{"compound": "YInSe2", "space_group": "R-3m", "method": "r²SCAN+rVV10", "V/N [Å³ per atom]": 28.1}
{"compound": "Hf2Zr2TiC3N2", "space_group": "C2/m", "method": "r2SCAN", "bulk modulus B0 [GPa]": 252}
{"compound": "N3Sr2Ta", "space_group": "Cmc21, No. 36", "method": "r2SCAN", "net magnetization [μ_B/atom]": 0.00}
{"compound": "Ti5Fe2Ru8Sn2Si3", "space_group": "Cm", "method": "r²SCAN+rVV10", "net magnetization [μ_B/atom]": 0.00}